Computed values

one adsorbed rhodium atom at a step with a triangular microfacet (B type) on the (0001) surface of hafnium by GGA-PBEsol -> energy at the step's foot relative to the terrace -0.569 eV